r2SCAN+rVV10 gives Nd2PtSi3 [P6_222, no. 180] (partner: Mg(0001)) a W_ad on Mg(0001) (r²SCAN+rVV10) of 2.14 J m⁻².